Computed values

| formula | space group | theory | result |
|---|---|---|---|
| Ti3VN4 | Pm-3m | r2SCAN | interband contribution to ε2 at 0.5 eV 65; interband contribution to ε2 at 0.75 eV 44; interband contribution to ε2 at 1 eV 72; interband contribution to ε2 at 1.25 eV 30; interband contribution to ε2 at 1.5 eV 19; interband contribution to ε2 at 2 eV 12 |
| Y2MgNi | P4/mmm | r2SCAN | interband contribution to ε2 at 0.5 eV 60; interband contribution to ε2 at 0.75 eV 45; interband contribution to ε2 at 1 eV 27; interband contribution to ε2 at 1.25 eV 18; interband contribution to ε2 at 1.5 eV 14; interband contribution to ε2 at 2 eV 15 |
| Zr2IrPd | P21/m | r2SCAN | distance between the nearest zirconium and iridium atoms 2.74 Å; distance between the nearest zirconium and palladium atoms 2.78 Å |
| Sc3Zn4Ga4 | Immm | r2SCAN | C44 41.6 GPa; C55 72.7 GPa; C66 68.9 GPa |
| LaNi6Zn6 | Immm | r2SCAN | hyperbolic bandwidth 0.00 eV; ⟨ε2^inter⟩ (800–2500 nm) 50 |
| Mg2Ir5InSi2 | P4/mbm | r2SCAN | electronic density of states at the Fermi level N(EF) 0.29 per eV per atom |
| Pb2CuPaS5 | Cmc21 | r²SCAN shifted to the HSE06 gap with spin–orbit coupling | refractive index at 589 nm for light polarized along a 3.64; RI at 589 nm (along b) 3.48; refractive index along the c axis at 589 nm 3.23 |
| U(PO4)Cl | Cmcm | r²SCAN+U | ρ 5.62 g/cm³ |